Relaxed structures from a DFT study of these cases:
- P on Si's site with added H near the interface of Al2O3 on Si(001)
- P on Si's site near the interface of Al2O3 on Si(001)

They can include metastable forms and reference structures, such as a clean host or a free molecule. Learned potentials proposed many of the starting structures, and made any amorphous part.

A periodic cell (Al54H5O93PSi103, charge +2), relaxed in HSE06:
256
Lattice="10.8885 0 0 0 10.8885 0 0.0498 0.3116 31.9149" pbc="T T T"
O 1.457 4.243 0.067
O 4.029 7.091 0.132
Si 0.239 5.289 0.531
Si 5.106 5.923 0.53
Si 6.007 10.427 0.499
Si 8.374 2.577 0.55
Si 10.697 0.448 0.683
Si 2.564 3.188 0.712
Si 3.034 8.25 0.721
Si 7.74 8.769 0.656
Si 6.872 1.335 1.843
Si 1.382 6.957 1.815
Si 6.804 6.977 1.841
Si 9.566 4.165 1.877
Si 9.496 9.705 1.894
Si 1.431 1.553 1.969
Si 4.114 4.343 1.987
Si 4.311 9.679 1.997
Si 5.526 2.841 3.148
Si 2.849 0.16 3.23
Si 8.21 5.596 3.156
Si 0.04 8.32 3.172
Si 0.013 2.864 3.323
Si 2.716 5.663 3.311
Si 8.212 0.143 3.353
Si 5.546 8.274 3.368
Si 6.868 4.22 4.535
Si 1.429 9.678 4.542
Si 4.166 1.541 4.592
Si 1.394 4.251 4.64
Si 9.565 6.962 4.553
Si 9.576 1.51 4.681
Si 4.115 6.964 4.669
Si 6.885 9.644 4.704
Si 0.09 0.136 5.949
Si 5.508 5.566 5.934
Si 5.496 0.163 5.981
Si 2.787 2.881 5.957
Si 8.207 2.902 5.971
Si 0.033 5.622 5.96
Si 2.76 8.346 5.97
Si 8.256 8.285 6.004
Si 1.435 1.504 7.321
Si 6.866 1.524 7.334
Si 4.156 4.231 7.308
Si 9.575 4.258 7.329
Si 6.86 6.92 7.327
Si 1.414 6.972 7.322
Si 4.121 9.688 7.337
Si 9.624 9.678 7.313
Si 2.773 0.149 8.709
Si 8.253 0.148 8.66
Si 0.057 2.874 8.66
Si 5.507 2.89 8.678
Si 2.804 5.602 8.652
Si 8.226 5.594 8.71
Si 0.075 8.343 8.678
Si 5.496 8.305 8.667
Si 4.161 1.519 10.02
Si 9.589 1.514 10.045
Si 1.433 4.242 9.994
Si 4.156 6.939 10.05
Si 9.587 7.015 10.018
Si 6.886 9.67 10.005
Si 6.868 4.224 10.064
Si 1.407 9.673 10.08
Si 5.554 0.163 11.348
Si 2.791 2.873 11.35
Si 0.092 5.66 11.304
Si 0.026 0.155 11.442
Si 8.222 2.848 11.427
Si 5.555 5.607 11.427
Si 2.784 8.298 11.397
Si 8.204 8.32 11.417
Si 9.57 4.355 12.627
Si 1.484 1.47 12.739
Si 4.201 4.17 12.693
Si 4.212 9.677 12.651
Si 6.843 1.491 12.831
Si 1.405 6.949 12.757
Si 6.928 6.946 12.84
Si 9.533 9.674 12.819
Si 0.227 3.124 13.818
Si 2.868 5.546 13.986
Si 2.901 10.979 14.048
Si 5.549 8.407 14.072
Si 5.47 2.851 14.203
Si 8.319 5.572 14.214
Si 10.893 8.283 14.151
P 8.11 10.984 14.238
H 9.71 2.556 14.566
Si 4.175 6.983 15.276
Si 1.471 9.667 15.33
Si 1.496 4.245 15.392
Si 6.867 4.209 15.527
Si 4.076 1.471 15.574
Si 9.354 1.456 15.635
Si 9.615 6.963 15.661
Si 6.739 9.686 15.706
Si 0.48 0.592 16.352
Si 2.134 2.307 16.577
Si 5.73 5.921 16.644
Si 2.692 8.154 16.623
Si 0.513 5.847 16.756
Si 8.021 8.132 17.004
Si 5.538 0.451 17.144
Si 7.87 2.726 17.096
O 1.573 7.048 17.12
O 6.878 6.966 17.213
O 6.901 1.396 17.528
H 0.059 0.312 17.75
H 4.997 5.345 17.785
O 3.61 8.731 17.797
O 2.148 2.349 18.221
O 0.428 5.052 18.165
O 8.556 8.802 18.347
O 8.312 3.343 18.475
O 5.152 0.363 18.758
O 1.449 10.07 19.236
Al 1.598 0.88 19.326
Al 0.966 3.663 19.294
Al 6.998 0.858 19.487
Al 3.756 8.244 19.457
O 8.758 0.601 19.611
O 5.451 7.601 19.589
O 0.305 2.055 19.679
O 2.413 4.672 19.658
O 5.317 4.737 19.813
Al 1.132 6.08 19.775
O 7.903 5.584 19.873
Al 8.645 9.601 19.942
O 2.237 7.498 19.966
Al 6.239 6.127 20.08
O 10.68 7.248 20.079
Al 7.681 3.758 20.196
O 6.577 2.32 20.303
Al 0.852 8.816 20.348
O 6.907 10.112 20.288
O 0.109 4.753 20.513
Al 4.39 11.083 20.471
O 2.858 1.058 20.551
Al 3.849 4.44 20.615
Al 9.82 1.556 20.66
Al 9.155 6.562 20.727
O 4.279 9.379 20.704
O 10.169 9.653 20.804
Al 6.029 8.68 20.987
O 8.11 8.075 21.078
O 9.085 3.091 21.188
O 4.114 3.034 21.647
O 6.109 6.644 21.797
O 5.276 0.722 21.897
O 6.937 4.058 22.045
O 3.419 5.537 22.022
O 10.62 0.915 22.067
Al 2.706 2.007 22.056
Al 5.845 2.503 22.079
O 1.379 9.228 22.11
O 1.485 3.292 22.213
Al 10.52 4.385 22.173
O 9.098 5.639 22.259
Al 10.621 10.017 22.53
O 6.229 9.14 22.736
Al 4.675 6.478 22.786
O 7.382 1.671 22.898
Al 8.209 8.426 22.887
Al 6.686 10.932 22.916
Al 8.345 3.119 22.984
Al 2.188 4.704 22.993
O 0.732 5.65 23.044
Al 7.247 5.559 23.119
O 10.002 8.302 23.184
O 8.366 10.206 23.232
O 3.988 7.965 23.286
O 2.098 1.029 23.36
Al 2.437 8.783 23.409
O 10.093 3.131 23.48
Al 0.33 1.698 23.64
O 5.311 2.725 23.962
O 5.499 5.543 23.988
Al 10.911 7.004 23.971
O 7.656 7.139 23.961
O 7.968 4.333 24.316
Al 4.988 9.199 24.275
O 10.705 10.829 24.266
O 2.98 4.09 24.411
O 5.772 10.835 24.503
O 1.474 7.873 24.589
O 3.237 9.856 24.61
Al 4.744 4.185 24.708
Al 9.093 10.468 24.847
Al 2.199 0.462 25.104
Al 5.11 1.427 25.098
O 1.034 2.018 25.387
O 10.268 6.141 25.361
Al 8.878 5.058 25.602
O 5.698 8.294 25.645
O 3.478 1.595 25.699
Al 7.384 7.67 25.656
O 8.537 9.033 25.694
Al 2.321 3.154 25.876
O 8.535 0.59 26.193
Al 1.971 8.402 26.244
O 7.725 6.09 26.442
O 1.481 10.199 26.43
O 4.48 4.331 26.478
O 1.855 4.905 26.547
O 5.89 2.019 26.575
O 9.872 4.217 26.819
O 3.459 7.433 26.764
Al 0.281 5.717 26.927
Al 3.394 5.695 27.074
Al 7.357 1.361 27.204
O 0.781 7.494 27.202
Al 5.189 8.107 27.424
Al 8.226 9.745 27.362
O 2.745 2.888 27.746
Al 4.73 2.857 27.686
O 7.25 8.274 27.667
Al 0.426 10.857 27.728
O 9.948 9.717 27.927
Al 9.681 2.972 28.006
O 7.973 2.635 28.194
Al 7.618 6.575 28.17
O 7.056 10.872 28.23
O 10.626 1.511 28.337
O 5.655 6.533 28.255
O 4.692 9.414 28.393
O 9.431 6.879 28.547
Al 10.627 8.129 28.493
O 0.52 5.205 28.685
O 4.436 1.344 28.781
O 3.323 5.271 28.849
Al 1.916 4.183 28.882
O 1.8 10.938 28.933
Al 2.709 1.535 28.956
O 5.608 3.771 28.96
Al 5.458 10.742 29.132
O 7.965 5.212 29.293
Al 5.01 5.394 29.416
Al 7.29 3.628 29.539
Al 9.816 5.398 29.624
O 9.913 3.501 29.693
O 1.659 2.686 29.904
O 0.548 8.597 29.885
Al 10.865 2.064 30.172
Al 1.4 9.942 30.377
O 5.711 10.911 30.851
O 0.402 0.435 31.043
O 5.521 5.564 31.035
O 7.539 3.166 31.168
O 10.302 6 31.174
H 8.225 8.7 31.196
O 2.604 9.607 31.516
H 3.428 2.87 31.554
O 9.79 1.987 31.899

A periodic cell (Al54H5O93PSi103, charge +1, net moment 1 μB), relaxed in HSE06:
256
Lattice="10.8885 0 0 0 10.8885 0 0.0498 0.3116 31.9149" pbc="T T T"
O 1.445 4.226 0.075
O 4.032 7.082 0.126
Si 8.375 2.571 0.55
Si 0.235 5.281 0.537
Si 5.109 5.914 0.531
Si 6.011 10.415 0.499
Si 7.741 8.752 0.65
Si 10.701 0.444 0.676
Si 2.559 3.172 0.709
Si 3.037 8.239 0.723
Si 6.878 1.321 1.841
Si 1.387 6.942 1.816
Si 6.807 6.963 1.842
Si 9.566 4.152 1.883
Si 9.506 9.687 1.876
Si 1.432 1.539 1.971
Si 4.117 4.325 1.977
Si 4.316 9.664 1.999
Si 5.527 2.825 3.144
Si 2.851 0.143 3.232
Si 8.208 5.58 3.162
Si 0.043 8.304 3.169
Si 8.224 0.12 3.338
Si 0.013 2.846 3.326
Si 2.722 5.643 3.307
Si 5.55 8.257 3.37
Si 6.867 4.2 4.538
Si 1.433 9.657 4.544
Si 4.17 1.526 4.59
Si 1.399 4.231 4.637
Si 9.57 6.944 4.553
Si 9.58 1.479 4.677
Si 4.12 6.941 4.666
Si 6.902 9.626 4.694
Si 5.506 5.544 5.941
Si 0.093 0.109 5.955
Si 5.516 0.147 5.966
Si 2.787 2.861 5.959
Si 8.205 2.867 5.961
Si 0.037 5.599 5.957
Si 2.766 8.321 5.968
Si 8.262 8.265 6.004
Si 1.44 1.478 7.322
Si 6.865 1.507 7.342
Si 4.15 4.211 7.317
Si 9.582 4.211 7.309
Si 1.419 6.947 7.321
Si 6.869 6.898 7.325
Si 4.152 9.665 7.311
Si 9.627 9.651 7.324
Si 2.816 0.126 8.675
Si 8.256 0.132 8.666
Si 0.054 2.842 8.666
Si 5.497 2.869 8.691
Si 8.228 5.536 8.68
Si 2.797 5.577 8.666
Si 0.08 8.306 8.684
Si 5.509 8.291 8.665
Si 4.155 1.495 10.039
Si 1.427 4.206 10.007
Si 4.167 6.923 10.043
Si 9.6 6.92 9.988
Si 1.465 9.647 10.029
Si 6.896 9.654 10.015
Si 9.589 1.485 10.065
Si 6.866 4.203 10.067
Si 0.073 5.588 11.342
Si 8.222 8.235 11.348
Si 0.127 0.137 11.379
Si 5.552 0.146 11.371
Si 2.762 2.835 11.375
Si 8.21 2.837 11.444
Si 5.558 5.605 11.431
Si 2.794 8.27 11.395
Si 9.778 9.444 12.574
Si 4.168 4.18 12.674
Si 9.549 4.3 12.692
Si 1.44 6.879 12.749
Si 4.184 9.678 12.662
Si 1.417 1.507 12.799
Si 6.924 6.963 12.848
Si 6.767 1.552 12.853
H 8.839 10.344 13.611
Si 10.831 2.932 14.027
Si 2.846 5.495 14.008
Si 0.072 8.202 14.129
Si 5.544 8.438 14.083
Si 2.866 10.991 14.051
Si 5.406 2.907 14.203
Si 8.283 5.571 14.222
P 7.873 0.435 14.523
Si 4.153 6.989 15.255
Si 1.436 9.674 15.331
Si 1.414 4.188 15.356
Si 6.817 4.231 15.545
Si 4.054 1.492 15.566
Si 9.463 1.737 15.571
Si 9.608 6.96 15.653
Si 6.687 9.745 15.765
Si 0.393 0.562 16.392
Si 2.084 2.271 16.567
Si 5.712 5.97 16.646
Si 2.667 8.153 16.607
Si 0.51 5.817 16.753
Si 8.026 8.175 16.998
Si 5.535 0.501 17.143
Si 7.898 2.775 17.089
O 1.572 7.023 17.113
O 6.869 7.018 17.198
O 6.927 1.421 17.54
H 0.068 0.242 17.807
H 4.983 5.433 17.809
O 3.583 8.723 17.79
O 2.141 2.342 18.22
O 0.427 5.059 18.196
O 8.561 8.81 18.364
O 8.266 3.387 18.5
O 5.144 0.421 18.759
Al 1.589 0.868 19.318
Al 1.019 3.642 19.265
O 1.467 10.051 19.271
Al 7.002 0.9 19.452
Al 3.726 8.268 19.452
O 8.759 0.629 19.626
O 2.462 4.664 19.624
O 5.426 7.618 19.599
O 0.31 2.06 19.68
O 5.367 4.72 19.838
Al 1.138 6.059 19.772
O 7.892 5.629 19.876
Al 8.638 9.647 19.938
O 2.23 7.487 19.981
Al 6.229 6.157 20.074
O 10.675 7.221 20.101
Al 7.626 3.794 20.188
O 6.566 2.322 20.33
O 6.889 10.154 20.277
Al 4.406 0.218 20.447
Al 0.842 8.799 20.358
O 2.865 1.067 20.533
Al 3.871 4.435 20.606
O 0.221 4.697 20.563
Al 9.813 1.609 20.653
Al 9.111 6.633 20.721
O 4.271 9.406 20.691
O 10.16 9.645 20.81
Al 6.015 8.719 20.974
O 8.074 8.12 21.083
O 9.059 3.138 21.182
O 4.116 3.039 21.65
O 6.093 6.642 21.802
O 5.237 0.736 21.921
O 10.614 0.938 22.049
O 3.395 5.513 22.024
Al 2.773 1.94 22.075
Al 5.839 2.511 22.084
O 6.919 4.073 22.062
O 1.369 9.219 22.114
Al 10.44 4.435 22.162
O 9.075 5.691 22.244
O 1.499 3.158 22.368
Al 10.632 10.042 22.526
O 6.214 9.155 22.734
Al 4.646 6.478 22.773
O 7.358 1.684 22.915
Al 8.196 8.456 22.894
Al 6.663 10.944 22.928
Al 8.318 3.132 22.988
Al 2.163 4.665 23
O 0.711 5.625 23.054
Al 7.219 5.586 23.118
O 9.987 8.315 23.184
O 2.15 0.921 23.342
O 3.977 7.978 23.268
O 8.346 10.229 23.253
Al 2.42 8.782 23.415
Al 0.402 1.794 23.544
O 10.062 3.168 23.46
O 5.29 2.738 23.976
O 5.481 5.571 23.993
Al 10.896 7.005 23.958
O 7.645 7.162 23.964
O 10.731 10.839 24.248
O 7.952 4.36 24.317
Al 4.973 9.191 24.285
O 2.984 4.138 24.442
O 5.731 10.837 24.506
O 1.461 7.855 24.579
Al 4.747 4.208 24.718
O 3.202 9.784 24.703
Al 9.122 10.489 24.845
Al 2.153 0.453 25.096
Al 5.082 1.432 25.102
O 1.043 2.058 25.315
O 10.262 6.153 25.363
Al 8.874 5.07 25.602
O 5.703 8.3 25.65
O 3.452 1.582 25.695
Al 7.393 7.689 25.659
O 8.549 9.052 25.698
Al 2.327 3.155 25.865
O 8.542 0.604 26.195
Al 1.992 8.436 26.211
O 7.727 6.107 26.446
O 1.444 10.222 26.439
O 4.496 4.348 26.49
O 5.878 2.02 26.575
O 1.853 4.9 26.59
O 9.87 4.228 26.819
O 3.466 7.441 26.761
Al 0.279 5.744 26.927
Al 3.402 5.708 27.073
Al 7.354 1.372 27.197
O 0.795 7.519 27.187
Al 5.189 8.117 27.424
Al 8.229 9.761 27.361
O 2.759 2.886 27.733
Al 4.736 2.87 27.692
O 7.253 8.29 27.669
Al 0.417 10.863 27.75
O 9.94 9.729 27.947
Al 9.676 2.984 28.004
O 7.968 2.649 28.187
Al 7.621 6.592 28.172
O 7.056 10.887 28.228
O 10.624 1.525 28.337
O 5.66 6.548 28.263
O 4.692 9.426 28.391
O 9.437 6.894 28.544
Al 10.638 8.14 28.483
O 0.513 5.231 28.688
O 4.441 1.357 28.792
Al 1.912 4.201 28.833
O 3.328 5.279 28.847
O 1.807 10.951 28.937
Al 2.713 1.549 28.955
O 5.614 3.782 28.963
Al 5.46 10.752 29.132
O 7.968 5.228 29.295
Al 5.012 5.404 29.417
Al 7.296 3.642 29.541
Al 9.818 5.413 29.626
O 9.908 3.514 29.69
O 1.655 2.711 29.878
O 0.561 8.607 29.875
Al 10.869 2.082 30.172
Al 1.412 9.949 30.377
O 5.714 10.905 30.851
O 0.415 0.446 31.035
O 5.531 5.563 31.034
O 7.543 3.168 31.166
O 10.3 6.003 31.181
H 8.212 8.681 31.185
H 3.406 2.849 31.541
O 2.608 9.601 31.52
O 9.793 1.985 31.891

A periodic cell (Al54H5O93PSi103), relaxed in HSE06:
256
Lattice="10.8885 0 0 0 10.8885 0 0.0498 0.3116 31.9149" pbc="T T T"
O 1.441 4.223 0.072
O 4.036 7.082 0.119
Si 8.378 2.571 0.549
Si 0.235 5.281 0.538
Si 5.112 5.915 0.53
Si 6.014 10.413 0.501
Si 7.744 8.751 0.648
Si 10.705 0.445 0.675
Si 2.559 3.172 0.706
Si 3.041 8.239 0.72
Si 6.882 1.32 1.84
Si 1.391 6.942 1.813
Si 6.811 6.962 1.841
Si 9.568 4.151 1.884
Si 9.512 9.686 1.871
Si 1.436 1.538 1.971
Si 4.119 4.324 1.972
Si 4.319 9.662 1.999
Si 5.53 2.826 3.142
Si 2.855 0.143 3.232
Si 8.211 5.58 3.163
Si 0.048 8.304 3.167
Si 8.231 0.118 3.335
Si 0.016 2.845 3.327
Si 2.726 5.642 3.305
Si 5.555 8.256 3.37
Si 6.869 4.199 4.537
Si 1.437 9.656 4.544
Si 4.175 1.527 4.589
Si 1.404 4.231 4.636
Si 9.576 6.944 4.553
Si 9.584 1.476 4.676
Si 4.125 6.939 4.666
Si 6.909 9.626 4.692
Si 5.511 5.543 5.942
Si 0.098 0.107 5.956
Si 5.525 0.15 5.962
Si 2.793 2.862 5.958
Si 8.208 2.864 5.959
Si 0.042 5.598 5.957
Si 2.772 8.321 5.967
Si 8.269 8.265 6.005
Si 1.445 1.478 7.321
Si 6.871 1.506 7.347
Si 4.156 4.21 7.319
Si 9.583 4.208 7.303
Si 1.425 6.946 7.321
Si 6.875 6.897 7.324
Si 9.634 9.649 7.329
Si 4.161 9.67 7.304
Si 2.826 0.128 8.67
Si 8.264 0.131 8.673
Si 0.054 2.84 8.661
Si 5.502 2.869 8.697
Si 8.233 5.532 8.676
Si 2.802 5.578 8.668
Si 0.089 8.302 8.687
Si 5.517 8.297 8.66
Si 4.16 1.492 10.044
Si 1.427 4.201 10.002
Si 4.176 6.931 10.037
Si 9.602 6.911 9.984
Si 6.908 9.644 10.019
Si 1.48 9.651 10.023
Si 9.605 1.48 10.071
Si 6.875 4.202 10.071
Si 0.077 5.582 11.342
Si 8.252 8.235 11.346
Si 0.138 0.116 11.376
Si 5.569 0.147 11.369
Si 2.759 2.836 11.373
Si 8.213 2.827 11.448
Si 5.564 5.618 11.425
Si 2.804 8.274 11.394
Si 9.729 9.505 12.615
Si 4.14 4.221 12.653
Si 9.551 4.294 12.695
Si 1.43 6.896 12.746
Si 4.196 9.684 12.662
Si 1.414 1.503 12.798
Si 6.936 6.973 12.843
Si 6.756 1.564 12.857
H 8.881 10.341 13.509
Si 10.818 2.917 14.039
Si 2.831 5.518 14
Si 0.063 8.218 14.107
Si 5.561 8.45 14.089
Si 2.884 11.002 14.053
Si 5.385 2.944 14.152
Si 8.282 5.568 14.223
P 7.615 0.689 14.748
Si 4.173 6.985 15.249
Si 1.42 4.179 15.346
Si 1.453 9.66 15.317
Si 6.824 4.197 15.533
Si 4.105 1.507 15.552
Si 9.45 1.714 15.587
Si 9.622 6.96 15.646
Si 6.713 9.756 15.768
Si 0.417 0.56 16.364
Si 2.114 2.26 16.543
Si 5.738 5.953 16.629
Si 2.679 8.14 16.597
Si 0.519 5.808 16.743
Si 8.032 8.173 16.993
Si 5.57 0.485 17.139
Si 7.921 2.752 17.096
O 1.587 7.008 17.115
O 6.881 7.007 17.209
O 6.944 1.412 17.614
H 0.124 0.254 17.793
H 4.997 5.429 17.792
O 3.571 8.717 17.795
O 2.136 2.339 18.205
O 0.431 5.059 18.198
O 8.555 8.8 18.377
O 8.243 3.398 18.514
O 5.137 0.428 18.768
Al 1.034 3.631 19.242
Al 1.585 0.86 19.293
O 1.469 10.04 19.289
Al 6.995 0.907 19.453
Al 3.711 8.274 19.453
O 8.757 0.628 19.648
O 2.475 4.657 19.612
O 5.412 7.62 19.613
O 0.315 2.059 19.683
Al 1.137 6.049 19.759
O 5.384 4.709 19.852
O 7.888 5.635 19.883
Al 8.634 9.653 19.936
O 2.225 7.478 19.994
Al 6.227 6.162 20.066
O 10.672 7.21 20.105
Al 7.607 3.796 20.18
O 6.886 10.162 20.299
Al 4.404 0.223 20.431
O 6.563 2.316 20.358
Al 0.837 8.786 20.36
O 2.859 1.066 20.52
Al 3.877 4.426 20.599
O 0.248 4.679 20.57
Al 9.814 1.619 20.65
Al 9.101 6.643 20.716
O 4.261 9.411 20.697
O 10.155 9.632 20.817
Al 6.002 8.729 20.972
O 8.064 8.122 21.089
O 9.055 3.149 21.188
O 4.11 3.036 21.655
O 6.092 6.629 21.806
O 5.215 0.735 21.931
O 3.39 5.501 22.024
O 10.604 0.938 22.053
Al 2.781 1.916 22.07
Al 5.833 2.507 22.087
O 6.914 4.069 22.076
Al 10.419 4.437 22.148
O 1.363 9.209 22.119
O 9.072 5.702 22.244
O 1.503 3.126 22.395
Al 10.633 10.042 22.524
O 6.2 9.149 22.739
Al 4.64 6.471 22.767
O 7.347 1.68 22.933
Al 8.191 8.454 22.891
Al 6.65 10.94 22.923
Al 8.31 3.129 22.989
Al 2.155 4.65 22.993
O 0.703 5.611 23.054
Al 7.212 5.587 23.113
O 9.981 8.313 23.192
O 2.154 0.894 23.339
O 3.971 7.97 23.269
O 8.331 10.224 23.261
Al 2.414 8.77 23.414
Al 0.409 1.81 23.525
O 10.055 3.173 23.459
Al 10.89 6.996 23.948
O 5.278 2.738 23.982
O 5.473 5.576 24
O 7.641 7.161 23.965
O 10.732 10.829 24.25
O 7.946 4.362 24.321
Al 4.969 9.181 24.283
O 2.975 4.147 24.451
O 5.716 10.83 24.507
O 1.456 7.839 24.576
Al 4.74 4.211 24.717
O 3.187 9.756 24.727
Al 9.121 10.483 24.842
Al 2.135 0.444 25.09
Al 5.071 1.427 25.099
O 1.037 2.057 25.306
O 10.261 6.153 25.363
Al 8.873 5.07 25.6
O 3.44 1.571 25.69
Al 7.392 7.688 25.655
O 5.703 8.298 25.653
O 8.549 9.048 25.705
Al 2.325 3.145 25.858
O 8.539 0.599 26.196
Al 1.997 8.442 26.196
O 7.729 6.11 26.449
O 1.433 10.223 26.442
O 4.5 4.348 26.492
O 5.87 2.012 26.575
O 1.852 4.89 26.611
O 9.868 4.229 26.819
O 3.466 7.439 26.761
Al 0.277 5.75 26.925
Al 3.406 5.708 27.071
Al 7.35 1.37 27.193
O 0.797 7.523 27.182
Al 5.188 8.117 27.425
Al 8.227 9.762 27.363
O 2.765 2.88 27.725
Al 4.736 2.87 27.692
O 7.249 8.294 27.678
Al 0.412 10.864 27.753
Al 9.672 2.985 28.002
O 9.936 9.731 27.954
O 7.963 2.65 28.182
Al 7.621 6.596 28.173
O 7.054 10.889 28.23
O 10.619 1.526 28.336
O 5.658 6.547 28.263
O 4.69 9.427 28.392
O 9.435 6.9 28.546
Al 10.641 8.142 28.479
O 0.508 5.24 28.688
O 4.441 1.358 28.798
Al 1.908 4.206 28.806
O 3.328 5.278 28.844
O 1.807 10.954 28.935
Al 2.713 1.552 28.954
O 5.615 3.782 28.962
Al 5.459 10.752 29.135
O 7.968 5.23 29.293
Al 5.01 5.403 29.417
Al 7.297 3.643 29.54
Al 9.817 5.417 29.627
O 9.904 3.517 29.686
O 1.65 2.719 29.863
O 0.566 8.61 29.871
Al 10.867 2.088 30.172
Al 1.416 9.952 30.376
O 5.716 10.904 30.852
O 0.42 0.45 31.032
O 5.535 5.563 31.031
O 7.546 3.168 31.163
O 10.299 6.005 31.181
H 8.209 8.682 31.181
H 3.399 2.848 31.533
O 2.614 9.6 31.513
O 9.797 1.986 31.884
